Simulation summary

HSEsol predicts that a (11-20)-oriented surface of francium niobium fluoride FrNbF6 in R-3 (slab thickness = 8.1 Å) has a calculated smallest direct gap of 7.622 eV.
HSE06+D3 predicts that a nanosheet of As2S2Se in P21/c (thickness 1 layer) has a calculated smallest direct gap of 2.999 eV and an orientationally averaged effective hole mass (harmonic average) of 1.220 m₀.